Crystal; Space group; Case; Theory; Remark; Result
otherwise H-covered Ge(001)-2×1; -; reaction H* + Br* → HBr(g) (recombinative desorption) at the two atoms of one dimer (Ge-H and Sn-Br), 2.56 nm² cell; r²SCAN+rVV10; not checked against measurements; "overall reaction energy, products separated 2.17 eV; reaction energy ΔE before by-product desorption, products adsorbed 1.86 eV; desorption energy of the gas-phase product 0.31 eV"
In-Ga-Zn oxide (amorphous, 1:4:1 metal atomic ratio); -; "O atom (bonded to 3 Ga; 3.78 Å from the defect) at interstitial H (charge +1; as a hydroxyl; nearest metals Ga at 2.3 Å, Zn at 2.4 Å, Zn at 2.4 Å, Ga at 2.7 Å and Ga at 3.0 Å)"; HSE06 on r²SCAN geometries; "such values missed their lab check; a learned potential made the glass"; nuclear quadrupole coupling constant C_Q of ¹⁷O 6.32 MHz
hydroxylated (101) face of α-cristobalite SiO2 with 4.9 OH nm⁻² present as single silanols; -; "band of the bend of CH bonded to two C and Hf (mixed with the C-C stretch of CH bonded to two C and Hf; the highest in wavenumber of 6 such; 4 modes per cell) at the reacting site after the step O-H* + HfCp2Cl2 → O-Hf(C5H5)2Cl* + HCl, slab model with a cell area of 1.6 nm²"; r²SCAN+rVV10; "such values missed their lab check in r2SCAN+rVV10; the product may have lower forms"; "min. harmonic freq. in the band 1461 cm⁻¹; harmonic wave number of the uppermost mode in the band 1477 cm⁻¹"
bare InAs(110); -; "surface In atom (bonded to 3 As, and to Cl of the adsorbate; 0.3 Å below the adsorbate-free surface's top heavy atom) beside the adsorbed product of the step MoO2Cl2 → MoO2Cl* + Cl*, coverage 0.64 per nm²"; PBEsol ΔSCF on r²SCAN+rVV10 geometries; "its lab check passed, but had no case like this; its calibration, in a metal, may not carry over; the product may have lower forms"; EB(In 3d5/2) (adsorbate-free surface E_vac = 0, calibrated to one experimental line) 449.08 eV
gaseous Ge(vinyl)4; -; name: tetravinylgermane; binary-encounter-Bethe (BEB) theory on G0W0 levels//ωB97X-D3(BJ); not checked against measurements; "σ_ion (total, electron impact, 70 eV) 24.9 Å²; σ_ion (total, electron impact, 100 eV) 23.8 Å²; σ_ion (total, electron impact, 200 eV) 18.4 Å²; σ_ion (total, electron impact, 500 eV) 10.6 Å²; σ_ion (total, electron impact, 1000 eV) 6.37 Å²"
monoclinic HfO2; P21/c; S on O's site, charge +4, on the O site with 3 Hf at 2.04 to 2.14 Å, atom: O with 1 S at 1.63 Å and 3 Hf at 2.21 to 2.40 Å, 1.6 Å from the defect; PBEsol ΔSCF on r²SCAN geometries; "such values missed their lab check; metastable, as the same atoms form a lower defect"; "O 1s XPS chemical shift vs. the equivalent site in the defect-free crystal 3.13 eV; O 1s BE shift referenced to the mean over O sites in the pristine host 2.89 eV"
HCOOH(ad) → CHOH(ad) + O(ad) on Cp/Ru(0001) (Cp precoverage 1.9 × 10¹⁴ cm⁻²); -; periodic surface cell of 1.59 square nanometres; rev-vdW-DF2; "this method missed its lab check on clean surfaces' barriers; an adsorbed state may be short-lived"; Ea,rev (from separately adsorbed products) 1.29 eV
GaN(10-10), with one OH on each top Ga and one H on each top N; -; "surface O atom (bonded to Ga, and to Hf of the adsorbate; accepting an H bond from N; 0.1 Å below the adsorbate-free surface's top heavy atom) beside reacted Hf(NMe2)4 (split into C6H18HfN3 (on O) and C2H7N (with H from the slab, with no bond to the surface)), coverage 1.01 per nm²"; r²SCAN+rVV10; other products may be lower; "O-Ga bond distance 1.79 Å; surface–adsorbate O–Hf bond length 2.02 Å; hydrogen-bond distance to the H of the donor N–H group 2.05 Å"
clean 2×1-reconstructed Si(001) surface; -; "band of the Ge-H stretch of GeH2 bonded to C and Si (the lower in wavenumber of 2 such; one mode per cell) at the reacting site after the step GeH3CH3(g) → GeH2CH3* + H* (at the two atoms of one dimer (bare Si and bare Si)), slab model with a cell area of 2.4 nm²"; PBEsol; "not checked against measurements; the product may have lower forms; rough, from few k-points"; integrated IR absorption intensity per cell, summed over both in-plane polarisations 220 km/mol
oxygen interstitial (O_i) in a-In-Ga-Zn-O with In:Ga:Zn = 2:1:2; -; charge -2, as an oxide ion, with O bonded to Zn at 1.92 Å, Ga at 1.93 Å, In at 2.15 Å, Ga at 2.27 Å; r²SCAN; a learned potential made the glass; "highest harmonic vibrational frequency of the defect atoms (host fixed) 543 cm⁻¹; q_Bader of that O -1.31 e"
the reaction Si3H8* → SiH3SiHSiH3* + H* on Si-terminated NiSi2(111) precovered with 7.8 CO per nm²; -; 1.15 nm² cell; r²SCAN+rVV10//rev-vdW-DF2; "the same calculation in rev-vdW-DF2 missed its lab check on clean surfaces' barriers; the layer has a lower arrangement that the search missed; counts from the reactant's rearranged layer; the top may be too high, as its layer is in a higher form than the reactant's; the layer is metastable"; "transition-state energy referenced to the vapor-phase reactant 0.32 eV; change in transition-state energy from the clean surface, with both energies relative to the gas 0.31 eV"
pristine hexagonal La2O3(0001); -; O atom (bonded to C, and to 3 La of the surface) of intact adsorbed Mo(CO)6, coverage 0.83 × 10¹⁴ cm⁻²; PBEsol ΔSCF on r²SCAN+rVV10 geometries; "not checked against measurements; a bond of the surface opens; a little less sure, as it converged slowly"; ΔEB(O 1s) vs. O bonded to C in gas-phase molybdenum hexacarbonyl -4.08 eV
hafnium zirconate; Pc; Au_Hf, total spin moment of 1 μB in the 0 charge state and 0 μB in the -1 charge state; HSE06; "the host also self-traps holes; such energies were too low in their lab check"; "classical (Franck-Condon) emission energy for radiative hole capture at charge -1 0.39 eV; vertical photoionisation energy for hole release from charge state 0 2.65 eV"
initially bare tetragonal SrTiO3(001), TiO2-ended, after adsorbing 2.5 HF per nm²; -; 1.21 nm² cell; r²SCAN+rVV10; a rebuilt layer, which a real surface needn't reach; "mean Bader charge on the unmodified surface, lifted O bonded to 1 added H -1.25 e; mean Bader charge on the modified surface, lifted O bonded to 1 added H -1.13 e; initial mean length of the O–Ti back bonds that survive modification, for surface O that ends up lifted and bonded to 1 added H 1.956 Å; mean d(O–Ti) of intact back bonds after modification (lifted surface O bearing 1 added H) 1.813 Å"
fluorinated α-phase Al2O3(0001) with 15.3 F per square nanometre; -; ligand transfer F* + In(CH3)3 → CH3* + InF(CH3)2, which hands CH3 to a top Al atom (originally bonded to 3 O and 3 F), in-plane supercell area: 1.37 nm2; r²SCAN+rVV10; -; "carbon-aluminum distance in the transition-state geometry, for the bond that forms 2.22 Å; indium-fluorine distance in the transition-state geometry, for the bond that forms 2.41 Å; indium-carbon distance in the transition-state geometry, for the bond that breaks 2.36 Å; fluorine-aluminum distance in the transition-state geometry, for the bond that breaks 1.78 Å; lower bound on the magnitude of the transition-state imaginary frequency 82 cm⁻¹"
SnO2(110) (rutile, initially clean) + 4.7 HF(ads) per nm²; -; in-plane supercell area: 1.29 nm2; r²SCAN+rVV10; sensitive to the slab's thickness; "mean Bader charge before modification of surface O bonded to 1 H of the added atoms -1.22 e; final-state mean Bader charge of surface oxygen bonded to 1 added H -1.26 e; average backbond length to Sn before the modification for surface O bound to 1 of the added H (intact backbonds only) 1.978 Å; mean O–Sn back-bond length after modification, intact back bonds of surface O bonded to 1 added H 2.098 Å"
vapor-phase conversion of SiCl(CH3)3 and GeH3 into Si(CH3)3 and GeH3Cl by an abstraction mechanism; -; -; transition-state theory with Eckart tunneling on PBE0-D3(BJ)//ωB97X-D3(BJ); -; "decadic logarithm of the reaction rate constant in cm³ per molecule per second at 100 °C in the high-pressure limit -27.6; decadic logarithm of the reaction rate constant in cm³ per molecule per second at 200 °C in the high-pressure limit -24.6; decadic logarithm of the reaction rate constant in cm³ per molecule per second at 300 °C in the high-pressure limit -22.6; decadic logarithm of the reaction rate constant in cm³ per molecule per second at 400 °C in the high-pressure limit -21.2"
a-Al2O3 on a-InGaZnO4; -; "O atom (bonded to 3 Al at 1.77 to 1.87 Å; 4.3 Å from the defect's centre; 4.6 Å into the amorphous Al2O3 from the interface) at an O vacancy (charge 0; 0.4 Å into the amorphous Al2O3 from the interface) in a stack"; PBEsol ΔSCF on HSE06 geometries; "atoms' shifts narrowly missed their lab check; one small model of the interface; includes a wider rearrangement of the stack"; "O 1s CLS vs. mean BE inside defect-free a-Al2O3 -0.73 eV; initial-state (IS) core-level shift ΔEIS of O 1s, with the mean binding energy inside the defect-free amorphous Al2O3 taken as zero -0.70 eV; final-state contribution to the O 1s core-level shift relative to the mean line inside defect-free amorphous Al2O3 -0.03 eV"
B substituting for Si at the coincidence interface of Si-terminated NiSi2(111) with N-terminated TiN(111); -; one solute atom per 0.88 nm², matched at 7:12 surface cells, rotated by 10.9°, TiN strained by -2.8% and -2.8%; PBEsol; "the same calculation in r2SCAN missed its lab check; an idealized interface, with no sites tried inside the TiN; the conductor would break within itself first; the fracture surfaces are metastable"; Rice-Wang change in work of separation per solute atom, solute on the TiN fracture surface (negative if embrittling) -2.00 eV
zinc-blende gallium(III) arsenide; F-43m; nearest-neighbor As_Ga–C_As pair, charge +1, atom: C with 1 As at 2.01 Å and 3 Ga at 2.12 Å, part of the defect; r²SCAN; -; ground-state Bader charge of C -1.12 e
wurtzite aluminium nitride; P63mc; Ru_Al, charge 0, spin 1/2, about C1 symmetry, nucleus: N with 3 Al at 1.84 to 1.88 Å and 1 Ru at 2.02 Å, 2.02 Å from the atom with the most spin, the higher in isotropic coupling's size of 2 such; r²SCAN on HSE06 geometries; -; "quadrupolar coupling constant CQ for nitrogen-14 -0.89 MHz; spin density integrated over the atom's Voronoi cell 0.070 electrons"
β-gallia; -; nearest-neighbor Mg_Ga–N_O pair, charge +3, spin 1/2, on the O site with 3 Ga at a mean 1.91 Å and the Ga site with 6 O at a mean 2.00 Å, about C1 symmetry, nucleus: Mg with 5 O at 1.93 to 2.17 Å, part of the defect, 2.62 Å from the atom with the most spin; DD-PBE0 on HSE06 geometries; the sign means little, as η is near 1; ²⁵Mg quadrupolar coupling constant CQ -12.3 MHz
W-site Lu in free-standing 2H-WS2 single layer; -; -; HSE06; such values missed their lab check; "(2−/1−) CTL above the VBM 2.09 eV; (2−/1−) CTL below the CBM 0.27 eV; (-1/-2) transition level referenced to vacuum -4.02 eV"
amorphous SiO2 on monolayer MoS2; -; "Mo atom (bonded to 5 S at 2.35 to 2.39 Å; 4.1 Å from the defect's centre; 3.0 Å into the monolayer MoS2 from the other interface) at an S vacancy with added 2 F (charge -1; spin moment 1 μB; 0.7 Å into the monolayer MoS2 from the interface) in a stack"; HSE06 ΔSCF on HSE06+D3(BJ) geometries; "atoms' shifts narrowly missed their lab check; one small model of the interface; the mean of any spin-split line; includes a wider rearrangement of the stack; atoms move off their sites"; change in the same atom's Mo 3d binding energy on introducing the defect -0.77 eV
amorphous Ga-Zn mixed oxide with a molar Ga-to-Zn ratio of 5:1; -; "O atom (bonded to 3 Ga; 3.87 Å from the defect) at an O vacancy (charge +2; the missing O was bonded to 4 Ga; nearest metals Ga at 2.0 Å, Ga at 2.1 Å, Ga at 2.3 Å, Ga at 2.4 Å and Ga at 3.6 Å)"; r²SCAN; "not checked against measurements; a learned potential made the glass; without the cell's charged background, about 0.2 eV higher per unit of positive charge; with the core hole its sign may differ"; "initial-state chemical shift of the O 1s binding energy from its mean in the defect-free film 0.73 eV; O 1s BE shift (initial state only, same atom, defective minus pristine) 0.39 eV"
bare Al(111); -; "surface Al atom (bonded to 9 Al, and to Cl of the adsorbate; 0.2 Å above the adsorbate-free surface's top heavy atom) beside reacted SiHCl3 (split into Cl2HSi (on Al) and Cl (on Al)), coverage 0.91 per nm²"; r²SCAN+rVV10; other products may be lower; "length of the shortest aluminum–aluminum bond 2.78 Å; length of the longest aluminum–aluminum bond 2.94 Å; surface–adsorbate Al–Cl bond length 2.60 Å"
interstitial H near the interface of HfO2 on In-terminated InAs(001); -; 2.1 Å into the InAs from interface 1, the upper cation-terminated (001) face of InAs against HfO2, bonded to 1 As at charge +1, bonded to 1 In at charge -1; HISS; "one site in one model; the same calculation in HSE06 missed its lab check"; effective correlation energy U_eff at charge state 0 -0.27 eV
V-substituted 3C-SiC (F-43m, 1.56% of the Si sublattice, dopant concentration 7.6×10²⁰ cm⁻³); -; ordered neutral dopants, r2SCAN lattice parameters of the pristine host, site symmetry -42m, spin-orbit coupling neglected; TASK on r²SCAN geometries; "not checked against measurements; another form is close in energy, and other methods may prefer it"; "ratio of doped to pristine conduction band velocity where EF would lie with one electron per dopant, corrected for the array's zone folding 0.87; unfolded conduction-band spectral weight at the Fermi level expected for one electron per dopant 86 %; vanadium admixture in the conduction band at the level reached if each dopant gave one electron 15 %; CB weight on replaced host atom (undoped, at EF for n = N_dopant) 1.1 %"
amorphous In-Ga-Zn oxide (In:Ga:Zn = 1:3:6); -; "Zn atom (neighbours O at 1.95, 1.97, 2.00 and 2.01 Å; nearest metal Zn at 2.75 Å), defect-free, quenched sample 6"; r²SCAN ΔSCF; "not checked against measurements; a learned potential made the glass"; Zn 2p binding energy relative to the average for zinc in the defect-free film 0.07 eV
bilayer of H-MoSTe (Te-Mo-S from the bottom) on H-MoSTe (S-Mo-Te from the bottom) sliding from AbA BaB to AbA CbC stacking; -; site letters run upward through the stack, cations lowercase and anions uppercase; LDA; "not checked against measurements; the LDA lacks long-range dispersion"; Eb per unit area between layers stacked AbA BaB 15.08 meV/Å²
Hf interstitial in a-W2C; -; atom relaxed after insertion at the largest voids, unweighted mean over sites; r²SCAN; a learned potential made the glass; "Bader partial charge of hafnium at the transition state of the lowest-activation-energy hop 1.52 e; atomic volume of Hf from Bader analysis, saddle point of the easiest hop 12.7 Å3; magnetic moment of Hf at the easiest hop's saddle 0 Bohr magnetons; shortest interatomic distance to Hf at the saddle point of the minimum-barrier jump 2.20 Å"
amorphous In-Zn mixed oxide with a molar In-to-Zn ratio of 1:2; -; "Zn atom (bonded to 4 O; to 5 O without the defect; 3.21 Å from the defect) at interstitial H (charge -1; as H on metal; nearest metals Zn at 1.6 Å, In at 1.9 Å, Zn at 2.1 Å, Zn at 2.6 Å and Zn at 3.2 Å)"; HSE06 on r²SCAN geometries; "such values missed their lab check; a learned potential made the glass; usually not the lowest form at this charge"; ⁶⁷Zn NQCC (C_Q) 29.6 MHz